Simulation summary

With DFT (PBE), we obtain for InBPAs (Pmm2) (remark: doubtful) an electronic DOS in a window of about ±0.2 eV centered on the Fermi energy of 0.082 states/eV per atom.
Calculations on NbTiCSi (P4/mmm) (at 3 GPa) with DFT (PBE) yield an electronic DOS in a window of about ±0.2 eV centered on the Fermi energy of 0.441 states/eV per atom and an avg. Fermi velocity vF of 4.884 10⁵ m/s.